Computed values

| Compound | Symmetry | Functional | Mean atomic volume [Å³ per atom] |
|---|---|---|---|
| TiMn$_6$Al$_5$ | Immm, #71 | r²SCAN | 14.2 |
| Cu2MgSiSeS3 | Cm | HSEsol | 19.1 |
| Pt8In | I4/mmm | r²SCAN | 15.7 |
| Fe$_5$Ni$_2$ | I4/mmm, #139 | r²SCAN | 11.5 |
| pyrochlore Ca$_2$Ru$_2$O$_7$ | - | r²SCAN | 12.1 |
| PaCF | C2/m, #12 | r²SCAN | 14.2 |
| CuVP$_2$S$_6$ | P1, #1 | r2SCAN+rVV10 | 19.9 |
| ordered Mg$_{0.75}$Cd$_{0.25}$Te | P$\bar{4}$m2, #115 | HSE06 | 34.2 |